When TiCoNi4Al4 (P1) is calculated with DFT-LDA, the N(E) within ~0.4 eV of EF is 0.569 states/eV per atom.
When a P-on-Se substitution (site 4 of 4) in orthorhombic Ta₃MnSe₈ (#44) (substituted fraction x = 1/16) is calculated with r²SCAN+rVV10 (remark: not the ground state), the N(E) within ~0.4 eV of EF is 0.387 states/eV per atom, the DOS spin polarization near EF is -16.50 %, the net spin magnetisation per cell is 7.166 Bohr magnetons and the highest spin moment of any atom is 3.211 Bohr magnetons.